rhombohedral HfHgS2 (space group R-3m) / r2SCAN / conduction-band effective mass: 0.39 m₀